At the DFT-r2SCAN level, cubic Ti₅SiN₈ in F4̄3m ((001) in-plane biaxial strain of -2%) shows an effective mass of electrons of 0.30 m_0.